- monoclinic ordered CdS₀.₂Te₀.₂Se₀.₆ (space group Cm): DFT (PBEsol) (remark: doubtful: the cell and its end members may not have kept one structure) energy of mixing from Cd5STe4 and Cd5SSe4 in the C2/m structure 4.516 meV/atom